Computed values

Calculations on monoclinic Pt₂SSe₅V (Cm, No. 8) with r2SCAN+D3(BJ) (remark: doubtful: the gap is so narrow that the bands may be crossed or inverted) yield a calculated VBM–CBM gap of 0.05 eV.